| formula | symmetry | case | theory | remark | result |
|---|---|---|---|---|---|
| cubic purple gold | Fm-3m, no. 225 | carbon interstitial (C_i), most stable site, C next to 4 Al and 1 Au, C taken from diamond | PBEsol on rescaled r2SCAN geometries | not checked against measurements | energy of solution ΔE_sol (ZPE not included) 3.33 eV |
| cubic nickel monoaluminide | Pm-3m, no. 221 | silver substitutional on nickel (Ag_Ni) | RPBE on r2SCAN geometries | not checked against measurements | Ag impurity formation energy, referenced to bulk Ag and bulk Ni 1.68 eV |